| crystal | space group | system | functional | remark | result |
|---|---|---|---|---|---|
| alpha-quartz silica | #154 | N–P complex (N_O–P_Si), charge -1, spin 1/2, about C1 symmetry, nucleus: O with 1 Si at 1.61 Å and 1 P at 1.65 Å, 1.65 Å from the atom with the most spin | r2SCAN on HSE06 geometries | this charge is never the stable one | quadrupole coupling eQVzz/h of ¹⁷O -7.25 MHz; net spin on the atom (in its Voronoi cell) 0.017 electrons |
| monoclinic HfO2 | P21/c | vacancy of Hf, charge +1, spin 1/2, about C1 symmetry, nucleus: O with 3 Hf at 2.04 to 2.10 Å, 2.82 Å from the atom with the most spin | HSE | a lower, rearranged state exists; the state is in doubt; the sign means little, as η is near 1 | quadrupole coupling eQVzz/h of ¹⁷O 0.94 MHz; field-gradient asymmetry η 0.92 |
| IGZO | #10 | Hf–vacancy complex (Hf_In–Vac_Ga), Ga and Zn ordered in rows, charge -1, spin 1/2, on the In site with 6 O at a mean 2.19 Å, about C1 symmetry, nucleus: O with 2 Zn at 1.96 Å and 1 Ga at 2.17 Å, with the most spin | r2SCAN on HSE06 geometries | - | quadrupole coupling eQVzz/h of ¹⁷O -12.2 MHz; net spin on the atom (in its Voronoi cell) 0.779 electrons |